First-principles data

compound	space group	system	method	remark	result
Ga2MoNb2	#127	(101)-oriented surface, 10.9 Å film	BEEF-vdW	doubtful: it includes the strain energy of another functional's geometry	surface energy 2.3 J/m²
Al6Au2Pd	#71	(100)-oriented surface, 4.2 Å film	DFT-PBEsol	-	work function 4.6 eV
Ga3AuSc2	#156	(11-20)-oriented surface, 6.5 Å film	DFT-r2SCAN	-	density of states within about 0.2 eV of the Fermi level 0.722 states/eV per atom
VCr2	Cmcm	(010) surface, 18.2 Å film	DFT (LDA)	-	work function 4.7 eV
Zn5Mg3O8	#160	Ca(Mg) (site 3 of 3), 1 in 9	r²SCAN+SOC	-	substitution energy 0.2 eV
Ga2LaSiGe	#156	-	r²SCAN+D3(BJ)+SOC	-	density of states within about 0.4 eV of the Fermi level 0.322 states/eV per atom
Sn2Co2CuAg3	#166	Pt(Cu), 1 in 4	DFT-PBEsol	-	lattice constant a 4.410 Å; lattice constant c 21.98 Å; mean distance from the doped site to its 8 nearest neighbours 2.700 Å; change in volume per atom 0.946 %
Ga5RhZr3	#157	V(Ga)^{0} (9-fold site), 27-atom cell	DFT-HSE06	-	density of states within about 0.4 eV of the Fermi level 0.293 states/eV per atom
CuPt	#26	Au(Pt) (next to 9 Cu and 3 Pt), 1 in 12	DFT-r2SCAN	-	substitution energy 0.2 eV
Ta2TiMgO8	#5	Bi(Ti), 1 in 4	DFT-HSE06	-	theoretical widest gap near the Fermi level 2.046 eV; theoretical gap between filled and empty levels 0.985 eV; net spin moment of the cell 1 μB; largest spin moment on one atom 0.198 μB
ZnSn3O4	#38	-	DFT-r2SCAN	doubtful: it includes the strain energy of another functional's geometry	formation energy -1.3 eV per atom
In2PdIrBa	#129	(100)-oriented surface, 9.3 Å film	DFT-r2SCAN	-	work function 3.6 eV
ZrCu2Cs2Te4	#21	Lu(Zr), 1 in 4	r²SCAN+SOC	doubtful: it includes the strain energy of another functional's geometry	substitution energy 0.3 eV
Au8Pd3	#12	-	DFT-r2SCAN	-	volume 17 Å³ per atom
Rh2NbTa5	#115	V(Ta)^{0} (site 1 of 2), 32-atom cell	DFT-r2SCAN	-	mean outward shift of the defect site's first shell of neighbours -0.025 Å; largest shift of a host atom 0.205 Å
SnGe4Si	#8	(010)-oriented surface, 4.1 Å film, hydrogen-capped	DFT-r2SCAN	-	theoretical band gap 2.1 eV
Al3Pt5	#55	Tl(Al) (next to 2 Al and 10 Pt), 1 in 12	HISS	-	density of states within about 0.4 eV of the Fermi level 0.214 states/eV per atom
Au2Pd6Zr	#12	V(Pd)^{0} (next to 4 Au, 5 Pd and 3 Zr), 36-atom cell, from the pure elements	DFT-r2SCAN	-	formation energy 1.5 eV
AlAg5La6	#65	(100)-oriented surface, 7.9 Å film	PET-MAD-S 1.6 (machine-learned potential)	-	surface energy 0.8 J/m²
SnZr4Se10	-	V(Se)^{0} (site 1 of 5) in a sheet, 30-atom cell	GFN1-xTB (tight binding)	-	theoretical widest gap near the Fermi level 0.642 eV; theoretical gap between filled and empty levels 0.000 eV
V4MgCaO10	#38	-	r²SCAN+D3(BJ)	-	formation energy -2.8 eV per atom
Te4O9	R-3	Au substituting for Te (6-fold site), 1 in 8	HSE06+D3(BJ)	-	theoretical widest gap near the Fermi level 2.214 eV; theoretical gap between filled and empty levels 0.000 eV; net spin moment of the cell 1 μB; largest spin moment on one atom 0.073 μB
Sr2Cu	Pnma	-	DFT-PBEsol	-	theoretical band gap 0.0 eV
Au3Ag2Pd5Mg2	#12	-	vdW-DF-C09	doubtful: it includes the strain energy of another functional's geometry	formation energy -0.3 eV per atom